{"formula": "alpha-alumina", "case": "cobalt dopant on an aluminum site (Co_Al), -1 charge state with 3 unpaired e⁻", "xc": "HSE06", "Co–O distance to the 3 nearest O neighbors [Å]": 1.96, "Co–O bond-stretching stiffness for each of the 3 O atoms closest to Co [eV/Å²]": 8.1, "Co–O distance (4th to 6th nearest O atoms) [Å]": 2.13, "k_stretch(Co–O) for the 4th–6th nearest O [eV/Å²]": 2.3}